DFT results

According to r2SCANh, O12Sr4Ta3Ti (Im-3m, #229) has a mean atomic volume of 13 Å3/atom.